BiCs₂O₄Sb (space group No. 5) by DFT-PBE => length of lattice vector a 8.377 angstrom, unit-cell edge length b 9.956 angstrom, unit cell dimension c 5.891 angstrom, calculated density 5.339 g/cc, average nearest-neighbor distance 2.288 angstrom, lattice parameter β (conventional cell) 123.2 deg